Simulation summary

B1 VC / SCAN / DOS within ~0.4 eV of EF: 0.533 states/eV per atom
La4Ti3O12 [R-3, No. 148], +0.75% biaxial strain in the (0001) plane / DFT (r2SCAN) / unit-cell parameter a: 5.604 angstrom / unit cell dimension c: 26.06 angstrom / ρ_calc: 6.264 g cm⁻³ / ⟨dNN⟩: 2.026 angstrom / minimum first-shell coordination distance d_min of La: 2.436 angstrom / first-shell La bond distance (max.): 2.811 angstrom; vs experimental value: unstrained La4Ti3O12 (12R, R-3): a = 5.551, c = 26.178 Å
ScPd2Zn2 [P-3m1] / DFT (r2SCAN) / formation energy from the elements: -0.56 eV/atom
LaSb2O4Br [P4/mmm] / hybrid DFT (HSE06) / computed minimum direct band gap: 2.554 eV